Simulation summary

* AlZnAuTi (#216): HSE lowest optical phonon at the zone centre (negative if imaginary) 100.3 cm⁻¹